With PBEsol, we obtain for SnCd6S3Te4 in #8 (same cell size and shape as SnGe6S3Te4) (remark: doubtful: a label or description may not fit the structure that was computed) an average Cd-site bond length (first coordination sphere) of 2.748 Å.